Computed values

rammelsbergite (nickel diarsenide) (space group #58), (010) surface, thickness t = 14.4 Å by PET-OMat-S (machine-learned potential) => specific surface energy 0.91 J/m²
LaCuO3 (space group R-3c), (11-20) surface, 5.5 Å film by r2SCAN meta-GGA (remark: doubtful: it includes the strain energy of another functional's geometry) => specific surface energy 0.95 J/m²
NiSb2 (space group Pnnm), (010) surface, 15.9 Å film by MACE-MPA-0 (machine-learned potential) => specific surface energy 0.60 J/m²
LiSbTe2 (space group #166), (11-20) surface, thickness t = 8.5 Å by PET-OMAD-S (machine-learned potential) => specific surface energy 0.30 J/m²
indium niobate (space group #13), (001) surface, thickness t = 10.3 Å by DFT-LDA => specific surface energy 1.59 J/m²
TiVO4 (space group #65), (010) surface, thickness t = 13.0 Å by PET-OMat-S (machine-learned potential) => specific surface energy 0.42 J/m²
Cu3Sn (space group #194), (0001) surface, thickness t = 4.3 Å by DFT-LDA (remark: doubtful: it includes the strain energy of another functional's geometry) => specific surface energy 1.29 J/m²
Al4P2AsSb (space group R3m), (11-20) surface, 4.1 Å film by PET-OMat-S (machine-learned potential) => specific surface energy 0.53 J/m²